{"compound": "bare Ru(0001)", "system": "C atom (in C14H17Ru; bonded to 3 C and Ru; C-C 1.43 to 1.50 Å, C-Ru 2.17 Å) of the adsorbed product of the step Ru(EtCp)2 → C14H17Ru* + H* (Ru(EtCp)2 dissociates at a C-H bond of an ethyl's CH3), coverage 0.99 per nm²", "method": "PBEsol ΔSCF on r2SCAN+rVV10 geometries", "remark": "not checked against measurements; the product may have lower forms; the hole is probably overscreened in this small cell; a charge-transfer final state, so the main line may lie higher", "core-level C 1s binding-energy shift (relative to C bonded to 3 C and Ru in gaseous Ru(EtCp)2, after adding the adsorbate-free surface's work function) [eV]": 0.55}
{"compound": "sapphire (Al2O3)", "system": "carbon interstitial defect (C_i), charge +4, atom: C with 4 O at 1.37 to 1.43 Å and 2 Al at 2.18 to 2.24 Å, part of the defect", "method": "r2SCAN ΔSCF", "remark": "such values missed their lab check; metastable, as the same atoms form a lower defect; less sure, as charge may have moved towards the hole", "ΔEB(C 1s) relative to C_Al (q = +1) [eV]": 2.23, "core-hole screening contribution to the C 1s binding-energy shift with respect to substitutional C_Al with charge +1 [eV]": 0.25}
{"compound": "amorphous SiO2 surface with F at an areal density of 4.1 atoms/nm²", "system": "C atom (in C2H4O; bonded to 3 H and C) of reacted MeCHO (inserted into a surface Si-O bond), coverage 0.69 per nm²", "method": "HSE06 ΔSCF on r2SCAN+rVV10 geometries", "remark": "not checked against measurements; one small patch, and a learned potential made the glass; the surface is metastable, as it has a lower form; other products may be lower", "core-level C 1s binding-energy shift (relative to C bonded to 3 H and C in gaseous MeCHO) [eV]": -0.85}
{"compound": "clean NiSi(010) (Pnma setting, b the shortest axis)", "system": "C atom (bonded to 3 H and O) of intact adsorbed MeOH, coverage 0.89 per nm²", "method": "RPBE ΔSCF on r2SCAN+rVV10 geometries", "remark": "not checked against measurements; the thin slab distorts; the surface is metastable, as it has a lower form", "core-level C 1s binding-energy shift (relative to C bonded to 3 H and O in gaseous MeOH, after adding the adsorbate-free surface's work function) [eV]": -0.95}
{"compound": "hydrogen-passivated Si(111) surface with one H per outermost Si atom", "system": "C atom (in C5H3F6O2; bonded to 2 C and O) of reacted hexafluoroacetylacetone (enol) (turned into C5H3F6O2 (with H from the slab, on Si)), coverage 0.87 per nm²", "method": "r2SCAN ΔSCF on r2SCAN+rVV10 geometries", "remark": "not checked against measurements; other products may be lower", "relative C 1s binding energy (zero at C bonded to O and 2 C in Hhfac vapour, 1.31, 1.36 and 1.52 Å from the neighbouring heavy atoms) [eV]": -2.69, "initial-state part of the C 1s shift (relative to C bonded to O and 2 C in gaseous Hhfac, 1.31, 1.36 and 1.52 Å from its heavy neighbours) [eV]": -1.46, "final-state (screening) part of the C 1s shift (relative to C bonded to O and 2 C in gaseous Hhfac, 1.31, 1.36 and 1.52 Å from its heavy neighbours) [eV]": -1.23}
{"compound": "amorphous HfO2 bearing 6.7 OH groups per square nanometer", "system": "C atom (bonded to 2 H, C and S) of intact adsorbed EtSH, coverage 0.84 per nm²", "method": "PBEsol ΔSCF on r2SCAN+rVV10 geometries", "remark": "not checked against measurements; one small patch, and a learned potential made the glass", "core-level C 1s binding-energy shift (relative to C bonded to 2 H, C and S in gaseous EtSH) [eV]": -1.25}
{"compound": "amorphous InGaZnO4 bearing 6.9 OH groups per square nanometer", "system": "C atom (in a molecule with no bond to the surface; bonded to 3 H and Si; one of 3 alike) of intact adsorbed SiMe3(NMe2), coverage 0.86 per nm²", "method": "PBEsol ΔSCF on r2SCAN+rVV10 geometries", "remark": "not checked against measurements; one small patch, and a learned potential made the glass; the surface is metastable, as it has a lower form", "EB(C 1s) − EB(C 1s of C bonded to 3 H and one Si in SiMe3(NMe2) gas) [eV]": -1.23}
{"compound": "bare RuAl(110)", "system": "C atom (bonded to 3 H and In) of intact adsorbed InMe3, coverage 1.00 per nm²", "method": "r2SCAN ΔSCF on r2SCAN+rVV10 geometries", "remark": "not checked against measurements; at best metastable, as a reacted form is lower", "ΔBE(C 1s) vs. C bonded to 3 H and In in InMe3(g) (adsorbate-free surface work function added) [eV]": -1.51, "initial-state part of the C 1s shift (relative to C bonded to 3 H and In in gaseous InMe3, after adding the adsorbate-free surface's work function) [eV]": 0.53, "final-state (screening) part of the C 1s shift (relative to C bonded to 3 H and In in gaseous InMe3, after adding the adsorbate-free surface's work function) [eV]": -2.04}
{"compound": "Ir(111) surface with a 1/4 ML (2×2) oxygen overlayer in fcc hollow sites", "system": "C atom (bonded to H and 2 C, and to Ir of the surface; C-C 1.42 to 1.47 Å, C-surface Ir 2.30 Å; one of 2 alike) of intact adsorbed benzene, coverage 0.98 per nm²", "method": "r2SCAN ΔSCF on r2SCAN+rVV10 geometries", "remark": "not checked against measurements; a bond of the surface opens", "core-level C 1s binding-energy shift (relative to C bonded to H and 2 C in gaseous C6H6, after adding the adsorbate-free surface's work function) [eV]": -0.33, "initial-state part of the C 1s shift (relative to C bonded to H and 2 C in gaseous C6H6, after adding the adsorbate-free surface's work function) [eV]": 2.63, "final-state (screening) part of the C 1s shift (relative to C bonded to H and 2 C in gaseous C6H6, after adding the adsorbate-free surface's work function) [eV]": -2.96}
{"compound": "bare Co(0001) slab", "system": "C atom (bonded to 3 H and Si; one of 2 alike) of intact adsorbed SiMe2(NMe2)2, coverage 1.19 per nm²", "method": "r2SCAN ΔSCF on r2SCAN+rVV10 geometries", "remark": "not checked against measurements; the hole is probably overscreened in this small cell", "C 1s CLS (reference: C bonded to 3 H and Si in gaseous BDMADMS, adsorbate-free surface WF added) [eV]": 0.10, "final-state (screening) part of the C 1s shift (relative to C bonded to 3 H and Si in gaseous SiMe2(NMe2)2, after adding the adsorbate-free surface's work function) [eV]": -1.98}
{"compound": "amorphous Si3N4 with 4.3 NH2 and 4.3 NH per nm²", "system": "C atom (bonded to H, O and C, and to N of the surface) of intact adsorbed MeCHO, coverage 0.86 per nm²", "method": "HSE06 ΔSCF on r2SCAN+rVV10 geometries", "remark": "not checked against measurements; one small patch, and a learned potential made the glass; the surface is metastable, as it has a lower form; at best metastable, as a reacted form is lower", "core-level C 1s binding-energy shift (relative to C bonded to H, O and C in gaseous MeCHO) [eV]": -2.99}
{"compound": "bare W(110) slab", "system": "C atom (bonded to 3 C and Ru; one of 3 alike) of intact adsorbed (2,4-dimethylpentadienyl)(ethylcyclopentadienyl)ruthenium, coverage 0.88 per nm²", "method": "RPBE ΔSCF on r2SCAN+rVV10 geometries", "remark": "not checked against measurements; partly dissociated, with a bond stretched by over 18%", "core-level C 1s binding-energy shift (relative to C bonded to 3 C and Ru in gaseous Ru(EtCp)(dmpd), 1.43, 1.43, 1.50 and 2.15 Å from its heavy neighbours, after adding the adsorbate-free surface's work function) [eV]": -0.50}